First-principles data

We ran rev-vdW-DF2//r2SCAN+rVV10 on the reaction O-AlMeCl* + H2O → O-AlCl(OH)* + CH4 (co-reactant's ligand exchange; following O-H* + AlMe2Cl → O-AlMeCl* + CH4; the grafted Al is bonded to one O and one OH of the surface) on α-cristobalite SiO₂(101) with single silanols (one OH per surface Si) at 4.9 per nm² (surface cell area 1.63 nm²) (remark: not checked against measurements) and found that its reactant adsorption energy (negative if bound) is -1.02 eV, its reaction energy ΔE, separated reactants → separated products is -1.37 eV, its energy change from the separated reactants to the separated products, at the energetically preferred site found is -1.57 eV, its reaction energy to the adsorbed product state, referenced to the separated reactants, before desorption is -1.51 eV and its energy cost of desorbing the gaseous product from the surface is 0.14 eV.
We ran DFT (PBEsol) on TiO₂ crystallized in the anatase phase (film orientation: (100), biaxial strain: +3%, space group: Imma, No. 74) (remark: not checked against measurements) and found that its wavenumber of the lowest-lying optic mode at the Brillouin-zone centre (24-atom cell, no LO–TO splitting) is 50 cm-1 and its max. optical phonon freq. at Γ (24-atom cell, no NAC) is 787 cm-1.